Computed values

one O atom on free-standing monolayer 1H-MoS2 with one S vacancy in the upper face / r2SCAN+rVV10 (remark: barely checked against measurements) / binding energy Eb at the lowest-energy site (with respect to the isolated atom, positive for binding) 7.11 eV / E_ads(½ O2) at the deepest site -4.31 eV / ΔE vs a pristine-sheet adatom (deepest site) -3.73 eV